First-principles data

alpha-quartz SiO2 in P3221, F on O's site, net spin 0 μB at charge +1 and 1 μB at charge 0
functional: HISS
remark: one charge is never the lowest (negative U); one vibration describes it poorly; such values missed their lab check
HR factor, q = +1, starting at the q = 0 geometry: 56
energy of the effective phonon mode at charge +1, 1D configuration coordinate for the +1/0 transition: 58 meV
energy of the effective phonon mode at charge 0, 1D configuration coordinate for the +1/0 transition: 43 meV
PL FWHM (0 K, hole capture, initial charge 0): 0.68 eV

Cl on O's site in amorphous In-Ga-Zn oxide (In:Ga:Zn = 2:1:2), at an O site originally bonded to Zn at 1.88 Å, Ga at 2.07 Å, In at 2.16 Å, In at 2.34 Å
functional: r2SCAN meta-GGA
remark: a learned potential made the glass; not checked against measurements; one site in one model
O-vacancy filling reaction energy vs. ½Cl$_2$ (q$_{empty}$ = 0, q$_{filled}$ = +1, E$_F$ at CBM, favorable below zero): -2.18 eV
O-vacancy filling reaction energy vs. ½Cl$_2$ (q$_{empty}$ = +2, q$_{filled}$ = +1, E$_F$ at CBM, favorable below zero): -1.31 eV

interstitial H at the Σ7 (321)[-111] symmetric tilt grain boundary in CsCl-type RuAl, areal solute density 1/1.00 nm⁻²
functional: r2SCAN meta-GGA
remark: not checked against measurements; the host has moments that may be an artifact
Rice-Wang change in work of separation per solute atom, solute at its most stable site on either fracture surface (negative if embrittling): -0.61 eV
ΔW$_{sep}$ (solute at its lowest-energy fracture-surface site): -0.10 J/m^2
ΔE$_{seg}$,surf vs interstitial site in bulk RuAl, most stable site on either fracture surface, negative if bound: -1.05 eV

otherwise H-covered Si(001)-2×1 with rebonded SB steps, reaction PCl3(g) → PCl2* + Cl* (dissociative adsorption) at two neighbouring rebonded atoms at a step's foot (bare Si and bare Si), 4.73 nm² cell
functional: r²SCAN+rVV10
remark: this method missed its lab check on barriers; no saddle was found; the barrier from the intact adsorbed state is unknown
barrier height with respect to the start of the path: 0.00 eV